Relaxed structures from a DFT study of one Cr atom on free-standing pristine monolayer 1H-MoS2, at 4% biaxial tension

They can include metastable forms and reference structures, such as a clean host or a free molecule. Learned potentials proposed many of the starting structures, and made any amorphous part.

A slab (CrMo27S54, net moment 4 μB), relaxed in r2SCAN+rVV10:
82
Lattice="14.8468 8.5718 0 -14.8468 8.5718 0 0 0 17" pbc="T T F"
S -6.612 3.816 6.33
S -3.313 3.814 6.339
S 3.309 3.816 6.34
S 6.61 3.815 6.33
S -8.258 6.672 6.333
S -4.956 6.671 6.326
S -1.654 6.657 6.333
S 1.65 6.656 6.332
S 4.955 6.67 6.326
S 8.255 6.674 6.334
S -9.888 9.532 6.34
S -6.594 9.528 6.325
S -3.3 9.517 6.326
S 0 9.511 6.329
S 3.298 9.517 6.326
S 6.591 9.527 6.326
S 9.887 9.533 6.339
S -4.94 12.385 6.332
S -1.651 12.369 6.339
S 1.648 12.368 6.34
S 4.939 12.386 6.333
S -1.657 0.956 6.395
S 0 3.797 6.36
S -11.563 6.675 6.36
S 11.558 6.673 6.36
S -13.191 9.525 6.394
S 0.002 15.233 6.393
Mo -8.256 4.766 7.847
Mo -4.964 4.773 7.848
Mo 4.962 4.772 7.848
Mo 8.255 4.766 7.847
Mo -6.601 7.625 7.844
Mo -3.305 7.617 7.844
Mo -0.001 7.61 7.846
Mo 3.302 7.616 7.844
Mo 6.598 7.623 7.844
Mo -8.232 10.482 7.848
Mo -4.945 10.475 7.843
Mo -1.653 10.459 7.847
Mo 1.653 10.459 7.847
Mo 4.943 10.475 7.844
Mo 8.231 10.483 7.848
Mo -3.344 1.93 7.866
Mo 0.002 1.924 7.898
Mo 3.339 1.929 7.866
Mo -1.661 4.764 7.86
Mo 1.655 4.767 7.86
Mo -13.182 7.61 7.902
Mo -9.894 7.622 7.86
Mo 9.891 7.627 7.86
Mo -3.301 13.326 7.86
Mo -0.001 13.287 7.865
Mo 3.298 13.328 7.86
Mo -1.665 16.179 7.898
S -1.716 0.99 9.414
S 1.714 0.989 9.417
S -6.614 3.817 9.363
S -3.328 3.836 9.373
S -0.001 3.838 9.388
S 3.323 3.838 9.372
S 6.611 3.816 9.363
S -11.525 6.653 9.391
S -8.243 6.668 9.365
S -4.957 6.676 9.361
S -1.657 6.671 9.364
S 1.653 6.671 9.366
S 4.956 6.675 9.361
S 8.241 6.67 9.365
S 11.523 6.652 9.387
S -9.862 9.533 9.372
S -6.589 9.527 9.362
S -3.304 9.514 9.361
S 0 9.509 9.362
S 3.301 9.514 9.361
S 6.587 9.525 9.361
S 9.861 9.535 9.373
S -1.662 12.346 9.371
S 1.659 12.344 9.371
S -4.951 12.375 9.366
S 4.95 12.376 9.365
S 0 15.163 9.418
Cr -0.005 0.003 10.675

A slab (CrMo27S54, net moment 2 μB), relaxed in r2SCAN+rVV10:
82
Lattice="14.8468 8.5718 0 -14.8468 8.5718 0 0 0 17" pbc="T T F"
S 0 4.144 6.868
S -12.913 9.359 6.872
S 12.91 9.357 6.869
S -3.334 3.829 7.033
S 3.332 3.829 7.034
S -8.23 6.656 7.042
S -4.955 6.68 7.04
S -1.681 6.746 7.032
S 1.679 6.746 7.032
S 4.953 6.68 7.04
S 8.227 6.655 7.04
S -9.818 9.511 7.035
S -6.579 9.517 7.042
S -3.306 9.547 7.041
S -0.001 9.548 7.041
S 3.304 9.548 7.041
S 6.576 9.517 7.041
S 9.815 9.512 7.032
S -8.235 12.379 7.04
S -4.968 12.366 7.041
S -1.66 12.37 7.041
S 1.659 12.37 7.041
S 4.965 12.367 7.042
S 8.233 12.38 7.041
S -3.353 15.173 7.032
S 0 15.198 7.034
S 3.351 15.174 7.035
Mo -0.002 1.908 7.481
Mo -1.697 4.846 8.529
Mo 1.696 4.846 8.529
Mo -11.455 10.476 8.531
Mo 11.453 10.475 8.529
Mo -1.698 16.107 8.529
Mo 1.696 16.108 8.531
Mo -4.965 4.77 8.552
Mo 4.963 4.771 8.552
Mo -9.868 7.601 8.558
Mo -6.592 7.618 8.564
Mo 6.59 7.618 8.563
Mo 9.865 7.601 8.555
Mo -3.314 7.657 8.56
Mo -0.001 7.657 8.555
Mo 3.312 7.658 8.56
Mo -8.211 10.469 8.561
Mo -4.95 10.477 8.567
Mo -1.654 10.484 8.563
Mo 1.652 10.485 8.564
Mo 4.949 10.477 8.567
Mo 8.208 10.469 8.56
Mo -6.605 13.327 8.563
Mo -3.327 13.303 8.56
Mo -0.001 13.316 8.553
Mo 3.324 13.304 8.562
Mo 6.603 13.328 8.564
Cr -0.003 1.909 9.52
S -3.314 3.818 10.041
S 3.312 3.819 10.041
S -0.002 15.221 10.042
S 0 4.037 10.131
S -8.236 6.659 10.083
S -4.95 6.671 10.078
S -1.672 6.716 10.067
S 1.67 6.716 10.067
S 4.949 6.672 10.078
S 8.234 6.659 10.081
S -13.008 9.413 10.132
S 13.003 9.411 10.13
S -9.848 9.52 10.069
S -6.584 9.517 10.089
S -3.302 9.542 10.089
S -0.001 9.54 10.082
S 3.3 9.542 10.089
S 6.583 9.516 10.088
S 9.846 9.519 10.067
S -8.245 12.38 10.079
S -4.965 12.372 10.088
S -1.655 12.378 10.079
S 1.652 12.378 10.08
S 4.963 12.372 10.09
S 8.244 12.379 10.079
S -3.331 15.196 10.067
S 3.328 15.197 10.07

A slab (CrMo27S54), relaxed in r2SCAN+rVV10:
82
Lattice="14.8468 8.5718 0 -14.8468 8.5718 0 0 0 17" pbc="T T F"
S -0.002 4.058 6.882
S -11.334 6.543 6.882
S 11.35 6.553 6.913
S 1.622 0.937 7.005
S -1.576 1.013 7.009
S -3.289 3.828 6.969
S 3.285 3.818 6.969
S 6.562 3.789 6.973
S -8.173 6.634 6.961
S 8.173 6.633 6.973
S -4.926 6.672 6.963
S 4.922 6.664 6.967
S -1.663 6.754 6.959
S 1.658 6.75 6.96
S -9.898 9.509 6.969
S -6.616 9.503 6.967
S 3.314 9.543 6.963
S 6.612 9.497 6.967
S 9.898 9.503 6.977
S -3.317 9.551 6.967
S -0.003 9.567 6.967
S -5.016 12.335 6.973
S 5.017 12.328 6.959
S -1.669 12.394 6.978
S 1.67 12.383 6.97
S 8.284 12.359 6.967
S 0.09 15.273 7.01
Mo -3.319 1.922 8.485
Mo 3.307 1.91 8.48
Mo -0.009 2.334 8.471
Mo 8.193 4.731 8.496
Mo -4.927 4.769 8.485
Mo 4.92 4.762 8.49
Mo -1.649 4.868 8.482
Mo 1.645 4.864 8.483
Mo 12.795 7.388 8.531
Mo -9.813 7.565 8.483
Mo -6.567 7.603 8.487
Mo 6.56 7.599 8.492
Mo 9.803 7.567 8.503
Mo -3.305 7.66 8.487
Mo -0.003 7.68 8.485
Mo 3.3 7.656 8.487
Cr 14.815 8.554 8.469
Mo -8.263 10.452 8.49
Mo -4.986 10.454 8.492
Mo -1.667 10.499 8.489
Mo 1.666 10.493 8.485
Mo 4.981 10.453 8.487
Mo 8.258 10.452 8.489
Mo -3.393 13.279 8.503
Mo 0.005 13.309 8.486
Mo 3.391 13.282 8.483
Mo 6.649 13.303 8.485
Mo 2.016 15.97 8.471
S -1.619 0.962 9.946
S 0.023 15.262 9.947
S 1.598 0.924 9.958
S -6.564 3.79 10.005
S -3.288 3.827 10
S 3.276 3.814 9.997
S 6.556 3.786 10.011
S -8.177 6.633 10.01
S 8.163 6.633 10.023
S -4.926 6.669 10.009
S -1.662 6.75 10.009
S 1.655 6.747 10.01
S 4.916 6.664 10.012
S -9.907 9.503 9.997
S -6.618 9.499 10.013
S -3.314 9.547 10.012
S 3.312 9.545 10.009
S 6.61 9.501 10.011
S 9.896 9.513 10.007
S 0 9.565 10.005
S -5.022 12.326 10.023
S 5.014 12.331 10.01
S -1.661 12.386 10.007
S 1.669 12.384 10
S -0.001 4.045 10.076
S -11.345 6.549 10.076
S 11.323 6.538 10.118

A slab (CrMo27S54), relaxed in r2SCAN+rVV10:
82
Lattice="14.8468 8.5718 0 -14.8468 8.5718 0 0 0 17" pbc="T T F"
Cr -0.005 0.014 6.324
S -1.722 0.993 7.591
S 1.712 0.998 7.592
S -6.618 3.821 7.639
S -3.329 3.841 7.632
S -0.005 3.843 7.617
S 3.323 3.841 7.632
S 6.609 3.824 7.64
S -11.53 6.659 7.615
S -8.248 6.676 7.637
S -4.962 6.679 7.641
S -1.66 6.675 7.636
S 1.651 6.676 7.638
S 4.951 6.681 7.641
S 8.239 6.674 7.637
S 11.519 6.659 7.614
S -9.867 9.542 7.631
S -6.592 9.531 7.64
S -3.306 9.519 7.64
S -0.006 9.514 7.639
S 3.297 9.519 7.64
S 6.584 9.533 7.64
S 9.857 9.54 7.632
S -4.955 12.381 7.636
S -1.664 12.351 7.631
S 1.654 12.353 7.63
S 4.944 12.381 7.635
S -0.008 15.174 7.588
Mo -3.346 1.935 9.14
Mo -0.005 1.929 9.107
Mo 3.34 1.937 9.141
Mo -1.662 4.771 9.144
Mo 1.655 4.768 9.144
Mo -13.187 7.617 9.105
Mo -9.898 7.633 9.142
Mo 9.889 7.629 9.143
Mo 13.173 7.615 9.107
Mo -3.303 13.333 9.143
Mo -0.005 13.293 9.137
Mo 3.294 13.331 9.142
Mo -8.262 4.771 9.154
Mo -4.968 4.777 9.154
Mo 4.959 4.78 9.155
Mo 8.252 4.772 9.155
Mo -6.604 7.63 9.158
Mo -3.307 7.621 9.158
Mo -0.006 7.615 9.155
Mo 3.299 7.623 9.158
Mo 6.596 7.631 9.158
Mo -8.235 10.489 9.155
Mo -4.948 10.48 9.158
Mo -1.658 10.465 9.154
Mo 1.646 10.465 9.153
Mo 4.94 10.481 9.157
Mo 8.227 10.488 9.155
S -1.661 0.96 10.613
S 1.653 0.963 10.611
S -0.006 3.802 10.644
S -11.565 6.679 10.642
S 11.554 6.679 10.646
S -0.006 15.239 10.611
S -6.617 3.821 10.672
S -3.316 3.823 10.665
S 3.309 3.822 10.667
S 6.608 3.823 10.673
S -8.261 6.68 10.668
S -4.961 6.676 10.675
S -1.656 6.662 10.67
S 1.648 6.663 10.669
S 4.951 6.678 10.676
S 8.252 6.678 10.669
S -9.89 9.538 10.665
S -6.596 9.532 10.675
S -3.303 9.523 10.675
S -0.006 9.516 10.671
S 3.294 9.523 10.675
S 6.588 9.535 10.676
S 9.88 9.538 10.664
S -4.944 12.391 10.669
S -1.653 12.373 10.663
S 1.645 12.374 10.662
S 4.933 12.391 10.669

A slab (CrMo27S54), relaxed in r2SCAN+rVV10:
82
Lattice="14.8468 8.5718 0 -14.8468 8.5718 0 0 0 17" pbc="T T F"
S 12.659 9.214 6.579
S -3.312 3.866 7.028
S 9.721 9.477 7.014
S -3.429 15.11 7.014
S 0.043 15.2 7.028
S -8.23 6.648 7.084
S 8.165 6.619 7.094
S -11.511 6.651 7.099
S -4.956 6.668 7.068
S -1.646 6.707 7.099
S 1.659 6.745 7.129
S -9.825 9.494 7.129
S -6.59 9.511 7.1
S -3.311 9.537 7.071
S -0.008 9.55 7.084
S 3.292 9.539 7.1
S 6.541 9.487 7.09
S -5.011 12.351 7.09
S -1.682 12.368 7.057
S 1.647 12.375 7.068
S 4.954 12.365 7.071
S 8.22 12.361 7.057
S 6.547 3.796 7.159
S 4.911 6.629 7.159
S 0.039 3.849 7.302
S 3.264 3.789 7.284
S -13.144 9.538 7.302
Cr -0.537 1.595 7.667
Mo 11.441 10.444 8.408
Mo -1.732 16.116 8.408
Mo -4.97 4.743 8.564
Mo -9.84 7.58 8.633
Mo -6.584 7.597 8.605
Mo -3.315 7.646 8.592
Mo 6.565 7.605 8.64
Mo 9.833 7.582 8.561
Mo -0.005 7.689 8.633
Mo -4.95 10.464 8.611
Mo -1.665 10.493 8.592
Mo 1.638 10.501 8.605
Mo 4.938 10.482 8.611
Mo 8.19 10.457 8.584
Mo -6.628 13.312 8.64
Mo -3.346 13.294 8.584
Mo -0.027 13.326 8.564
Mo 3.314 13.307 8.592
Mo 6.605 13.313 8.592
Mo -1.715 4.85 8.653
Mo 4.931 4.752 8.714
Mo 3.295 7.677 8.657
Mo -8.201 10.444 8.657
Mo 1.693 16.091 8.653
Mo 1.635 4.991 8.771
Mo -11.357 10.349 8.771
Mo 0.862 2.402 9.329
S -1.488 1.046 9.658
S -3.335 3.745 10.047
S 11.537 6.673 10.039
S 9.898 9.513 10.039
S -0.075 15.24 10.047
S -8.204 6.616 10.133
S -4.943 6.636 10.104
S 8.237 6.661 10.138
S -1.706 6.756 10.135
S -6.545 9.486 10.147
S -3.301 9.535 10.12
S 6.577 9.524 10.137
S -0.022 9.588 10.133
S 3.292 9.59 10.147
S -4.96 12.364 10.137
S -1.67 12.392 10.102
S 1.625 12.403 10.104
S 4.958 12.375 10.12
S 8.247 12.359 10.102
S 3.349 15.146 10.135
S 3.254 3.784 10.234
S 4.936 6.688 10.191
S 1.655 6.873 10.232
S -9.717 9.427 10.232
S -8.237 12.36 10.19
S -0.049 4.246 10.42
S -12.844 9.264 10.42

A slab (CrMo27S54), relaxed in r2SCAN+rVV10:
82
Lattice="14.8468 8.5718 0 -14.8468 8.5718 0 0 0 17" pbc="T T F"
S -1.639 0.964 6.348
S 1.673 0.967 6.313
S -6.594 3.82 6.305
S -3.298 3.818 6.307
S 0.019 3.819 6.307
S 3.317 3.82 6.306
S 6.614 3.819 6.306
S -11.531 6.68 6.308
S -8.237 6.674 6.3
S -4.94 6.675 6.3
S -1.639 6.669 6.303
S 1.661 6.674 6.3
S 4.959 6.674 6.301
S 8.253 6.68 6.31
S 11.553 6.671 6.349
S -9.881 9.535 6.307
S -6.589 9.53 6.301
S -3.29 9.524 6.306
S 0.011 9.524 6.305
S 3.31 9.529 6.3
S 6.603 9.533 6.306
S 9.896 9.537 6.313
S -4.936 12.38 6.31
S -1.639 12.374 6.312
S 1.657 12.38 6.307
S 4.956 12.39 6.304
S 0.015 15.243 6.348
Mo -3.32 1.931 7.835
Mo 0.042 1.931 7.834
Mo 3.322 1.919 7.829
Mo -8.241 4.773 7.819
Mo -4.944 4.778 7.82
Mo -1.639 4.768 7.822
Mo 1.666 4.778 7.821
Mo 4.963 4.773 7.821
Mo 8.26 4.769 7.825
Mo -13.154 7.644 7.835
Mo -9.877 7.627 7.821
Mo -6.588 7.626 7.817
Mo -3.291 7.621 7.819
Mo 0.013 7.621 7.819
Mo 3.31 7.626 7.817
Mo 6.598 7.627 7.822
Mo 9.876 7.644 7.837
Mo 13.208 7.626 7.85
Mo -8.233 10.484 7.821
Mo -4.943 10.474 7.822
Mo -1.639 10.469 7.827
Mo 1.665 10.473 7.82
Mo 4.954 10.484 7.819
Mo 8.246 10.491 7.828
Mo -3.289 13.304 7.836
Mo 0.011 13.303 7.834
Mo 3.309 13.341 7.822
S 1.682 0.972 9.348
S -6.597 3.828 9.337
S -3.302 3.837 9.34
S 0.023 3.837 9.34
S 3.318 3.828 9.339
S 6.61 3.817 9.337
S -11.514 6.675 9.34
S -8.233 6.674 9.336
S -4.941 6.677 9.336
S -1.639 6.672 9.334
S 1.663 6.678 9.336
S 4.954 6.675 9.338
S 8.235 6.675 9.343
S -9.874 9.533 9.339
S -6.59 9.526 9.337
S -3.294 9.517 9.338
S 0.016 9.517 9.337
S 3.311 9.527 9.336
S 6.595 9.534 9.338
S 9.885 9.545 9.349
S -4.948 12.367 9.342
S -1.638 12.361 9.348
S 1.671 12.367 9.34
S 4.958 12.389 9.335
S -1.639 1.026 9.367
S 11.502 6.64 9.368
S 0.068 15.212 9.367
Cr 13.21 7.628 10.7

A slab (CrMo27S54, net moment 4 μB), relaxed in r2SCAN+rVV10:
82
Lattice="14.8468 8.5718 0 -14.8468 8.5718 0 0 0 17" pbc="T T F"
Cr 14.842 8.572 6.324
S -1.718 0.991 7.59
S -6.614 3.819 7.639
S -3.328 3.835 7.63
S 0 3.837 7.615
S 3.325 3.836 7.631
S 6.613 3.816 7.639
S -11.525 6.654 7.614
S -8.244 6.669 7.637
S -4.956 6.676 7.64
S -1.656 6.67 7.637
S 1.655 6.67 7.635
S 4.957 6.675 7.64
S 8.242 6.671 7.637
S 11.524 6.653 7.615
S -9.862 9.535 7.631
S -6.589 9.527 7.64
S -3.302 9.514 7.64
S 0.002 9.509 7.639
S 3.302 9.515 7.64
S 6.587 9.526 7.64
S 9.861 9.536 7.63
S -13.132 9.558 7.587
S -1.66 12.346 7.631
S 1.658 12.345 7.632
S -4.949 12.376 7.635
S 4.95 12.377 7.637
S 0.003 15.164 7.588
Mo -3.345 1.931 9.14
Mo -0.001 1.922 9.104
Mo 3.34 1.929 9.138
Mo -1.659 4.763 9.142
Mo 1.657 4.766 9.142
Mo -13.179 7.608 9.106
Mo -9.894 7.624 9.143
Mo 9.893 7.628 9.142
Mo 13.182 7.611 9.104
Mo -3.299 13.325 9.142
Mo -0.001 13.286 9.139
Mo 3.297 13.328 9.143
Mo -8.256 4.767 9.155
Mo -4.964 4.774 9.154
Mo 4.963 4.772 9.153
Mo 8.257 4.766 9.154
Mo -6.6 7.626 9.158
Mo -3.303 7.617 9.157
Mo 0.001 7.61 9.154
Mo 3.302 7.616 9.157
Mo 6.599 7.624 9.157
Mo -8.232 10.483 9.154
Mo -4.944 10.476 9.157
Mo -1.651 10.46 9.154
Mo 1.653 10.459 9.154
Mo 4.943 10.475 9.158
Mo 8.23 10.484 9.154
S -1.658 0.957 10.609
S 1.655 0.954 10.61
S 0.001 3.796 10.641
S -11.56 6.674 10.645
S 11.56 6.673 10.642
S 0.001 15.233 10.61
S -6.612 3.818 10.672
S -3.313 3.817 10.665
S 3.31 3.817 10.663
S 6.611 3.816 10.671
S -8.257 6.673 10.669
S -4.955 6.672 10.675
S -1.652 6.657 10.667
S 1.651 6.656 10.669
S 4.956 6.67 10.675
S 8.256 6.675 10.667
S -9.886 9.533 10.663
S -6.593 9.529 10.675
S -3.299 9.517 10.675
S 0.001 9.51 10.671
S 3.298 9.517 10.676
S 6.591 9.527 10.675
S 9.885 9.533 10.665
S -4.939 12.385 10.669
S -1.651 12.368 10.663
S 1.649 12.367 10.663
S 4.94 12.386 10.669

A slab (CrMo27S54, net moment 2 μB), relaxed in r2SCAN+rVV10:
82
Lattice="14.8468 8.5718 0 -14.8468 8.5718 0 0 0 17" pbc="T T F"
S -3.313 3.807 6.314
S 3.31 3.807 6.314
S -8.254 6.66 6.304
S -4.956 6.661 6.305
S -1.659 6.658 6.309
S 1.657 6.658 6.309
S 4.953 6.661 6.306
S 8.251 6.66 6.304
S -9.894 9.521 6.309
S -6.599 9.515 6.3
S -3.301 9.515 6.3
S -0.001 9.509 6.304
S 3.299 9.515 6.3
S 6.597 9.515 6.3
S 9.891 9.521 6.309
S -8.243 12.375 6.306
S -4.95 12.371 6.3
S -1.651 12.364 6.305
S 1.649 12.364 6.305
S 4.947 12.371 6.3
S 8.241 12.375 6.305
S -3.297 15.221 6.309
S -0.001 15.215 6.314
S 3.295 15.221 6.309
S -0.001 3.804 6.351
S -13.195 9.512 6.351
S 13.192 9.512 6.35
Mo -4.963 4.759 7.828
Mo -1.682 4.771 7.836
Mo 1.68 4.771 7.837
Mo 4.96 4.759 7.828
Mo -9.9 7.61 7.823
Mo -6.603 7.614 7.819
Mo -3.307 7.618 7.821
Mo -0.001 7.608 7.823
Mo 3.304 7.618 7.821
Mo 6.601 7.614 7.819
Mo 9.897 7.61 7.823
Mo -11.517 10.484 7.837
Mo -8.239 10.467 7.821
Mo -4.95 10.467 7.816
Mo -1.653 10.462 7.819
Mo 1.65 10.462 7.819
Mo 4.948 10.467 7.816
Mo 8.236 10.468 7.821
Mo 11.514 10.484 7.836
Mo -6.595 13.325 7.819
Mo -3.305 13.314 7.821
Mo -0.001 13.309 7.828
Mo 3.303 13.314 7.821
Mo 6.592 13.325 7.819
Mo -1.652 16.145 7.836
Mo 1.649 16.145 7.836
Mo -0.002 1.895 7.853
S -3.324 3.813 9.349
S 3.322 3.813 9.35
S -8.25 6.657 9.335
S -4.959 6.668 9.338
S -1.664 6.677 9.341
S 1.661 6.678 9.341
S 4.957 6.669 9.338
S 8.248 6.657 9.335
S -9.875 9.515 9.341
S -6.595 9.515 9.336
S -3.304 9.518 9.336
S -0.001 9.513 9.335
S 3.301 9.518 9.336
S 6.593 9.515 9.336
S 9.872 9.515 9.341
S -8.235 12.374 9.338
S -4.952 12.367 9.336
S -1.656 12.358 9.338
S 1.654 12.358 9.338
S 4.949 12.367 9.336
S 8.232 12.374 9.338
S -3.312 15.207 9.341
S -0.001 15.201 9.349
S 3.309 15.207 9.341
S -0.002 3.866 9.37
S -13.141 9.481 9.37
S 13.138 9.481 9.369
Cr -0.002 1.894 10.7

A slab (CrMo27S54, net moment 2 μB), relaxed in r2SCAN+rVV10:
82
Lattice="14.8468 8.5718 0 -14.8468 8.5718 0 0 0 17" pbc="T T F"
Cr -0.005 1.903 6.3
S -0.004 3.874 7.63
S -13.144 9.489 7.63
S 13.135 9.489 7.631
S -3.328 3.821 7.65
S 3.319 3.822 7.65
S -8.254 6.666 7.664
S -4.962 6.676 7.662
S -1.667 6.685 7.658
S 1.658 6.685 7.658
S 4.954 6.677 7.662
S 8.245 6.666 7.665
S -9.878 9.524 7.658
S -6.598 9.523 7.663
S -3.307 9.526 7.663
S -0.004 9.521 7.664
S 3.298 9.526 7.663
S 6.589 9.523 7.664
S 9.869 9.523 7.659
S -8.238 12.382 7.662
S -4.955 12.375 7.664
S -1.659 12.366 7.662
S 1.651 12.366 7.662
S 4.946 12.375 7.663
S 8.229 12.382 7.662
S -3.315 15.215 7.659
S -0.005 15.21 7.65
S 3.306 15.215 7.658
Mo -0.005 1.903 9.148
Mo 3.327 1.921 9.163
Mo -4.966 4.767 9.171
Mo -1.686 4.779 9.163
Mo 1.677 4.779 9.163
Mo 4.957 4.768 9.171
Mo 8.249 4.761 9.181
Mo -9.903 7.618 9.176
Mo -6.606 7.622 9.18
Mo -3.31 7.626 9.179
Mo -0.004 7.617 9.176
Mo 3.301 7.626 9.179
Mo 6.597 7.622 9.181
Mo 9.894 7.618 9.177
Mo -8.242 10.476 9.179
Mo -4.953 10.475 9.183
Mo -1.656 10.47 9.181
Mo 1.647 10.47 9.181
Mo 4.945 10.475 9.183
Mo 8.233 10.476 9.179
Mo 11.511 10.493 9.163
Mo -3.308 13.322 9.179
Mo -0.004 13.318 9.171
Mo 3.3 13.322 9.179
Mo 6.589 13.333 9.181
Mo -1.655 16.152 9.163
Mo 1.646 16.153 9.163
S -0.004 3.812 10.649
S -13.197 9.52 10.649
S 13.189 9.52 10.65
S -3.316 3.815 10.686
S 3.307 3.815 10.686
S 6.601 3.811 10.694
S -8.257 6.668 10.695
S -4.959 6.669 10.694
S -1.663 6.666 10.691
S 1.654 6.666 10.691
S 4.95 6.669 10.694
S 8.248 6.668 10.696
S -9.897 9.529 10.691
S -6.602 9.523 10.7
S -3.304 9.523 10.7
S -0.004 9.517 10.695
S 3.296 9.523 10.7
S 6.593 9.523 10.7
S 9.888 9.529 10.691
S -4.953 12.379 10.7
S -1.654 12.372 10.694
S 1.646 12.373 10.694
S 4.945 12.379 10.7
S 8.238 12.383 10.694
S -3.301 15.229 10.691
S -0.004 15.223 10.686
S 3.292 15.229 10.691
